Computed values

Formula; Symmetry; Theory; Volume [A^3/atom]
Ag₆Cu₃₂K; P3̄m1, no. 164; r2SCAN; 14
Sc2Hf5Ta3C10; R-3m; r2SCAN; 12
MgN₂W; P6̄m2, no. 187; r2SCAN; 10
N₂NbTi; R3̄m, no. 166; r2SCAN; 10
Bi₄S₃Se₃; Pmc2₁, no. 26; r2SCAN+D4; 27
Co₃Fe₃Na₂Se₆; P3, no. 143; r2SCAN; 19
HgS₂Se₂W₂; R3̄m, no. 166; r2SCAN; 22
Li4Sr3Mg2Sb2S4; P-3m1; r2SCAN+rVV10; 24
AsGaGe₂Hg₈Te₁₆; P4̄, no. 81; r2SCAN+rVV10; 32
Ba₇O₁₇V₄; R3̄m, no. 166; HSE06; 18
CaMg₇Ni₂O₁₀; C2/m, no. 12; r2SCAN+U+rVV10; 10
Hf2Zr2WC5; P63/mmc; PBEsol; 12
Dy₁₂O₄₁Si₁₀Ti₂; C2/m, no. 12; r2SCAN; 13
GeRb₄Si₂Sn; I4̄, no. 82; r2SCAN+rVV10; 35
Sc3Zr6Hg4B16; P3m1; r2SCAN; 13
Be₅Hf₃Tl; R3̄m, no. 166; r2SCAN+rVV10; 15
HfN₁₂Y₁₀; I4mm, no. 107; PBEsol; 14
zirconium tin carbide MAX phase; -; r2SCAN; 18
BaCu₂O₄; P2/m, no. 10; r2SCAN; 16
cobalt digermanide; Fm3̄m, no. 225; r2SCAN; 15
AlAsSeZn; R3m, no. 160; r2SCAN+rVV10; 23
La2AsN; R-3m; r2SCAN+rVV10; 23
Ir₄Na₃Si₄; I4/mmm, no. 139; r2SCAN; 18
Lu2BeO4; Pnma; r2SCAN; 12